{"compound": "gas-phase reaction PtF6 + CH3SH → Pt(CH3S)F5 + HF", "method": "ωB97X-D3(BJ)", "remark": "a species has a lower, rearranged form; a species is a high-lying triplet, not what would really form", "length of the newly formed Pt–S bond in the first product [Å]": 2.30, "Mayer bond order of the first product's new platinum–sulfur bond": 0.76, "Pt Hirshfeld charge (first product) [e]": 0.83}